r²SCAN gives CuAlI4 (space group I-4) (temperature: 500, phases: crystal) a volume of the crystal at 500 K from ab initio molecular dynamics of 40.64 Å3/atom.